Computed values

compound	space group	system	functional	result
zinc-blende indium(III) phosphide	-	silicon on the phosphorus site (Si_P)	r2SCAN+rVV10, against HSE06's band edges	defect's deepest level, from the nearer band edge 0.19 eV; defect's acceptor level, above the valence-band top 0.19 eV; defect's classical barrier to capture 3.51 eV; peak energy of the acceptor's emission 1.13 eV
tetrasulfur dinitride	No. 102	carbon on the nitrogen site (C_N)	r2SCAN+rVV10, against HSE06's band edges	defect's deepest level, from the nearer band edge 0.63 eV; defect's donor level, below the conduction-band bottom 2.04 eV; dopant acceptor level above the valence-band top 1.48 eV